Crystal	System	Theory	Remark	Transition level above valence band of Si0.75Ge0.25 (+1/0) [eV]
Si dangling bond (backed by two O and one Si) with added S near the interface of SiO2 on Si0.75Ge0.25(110) strained to Si	d_int = 1.4 Å (in a-SiO2, from interface #1)	DFT-HSE06	one site in one model; a metastable level; a lower structure may be missing; the passivant also bonds to other atoms; this method missed its lab check	0.13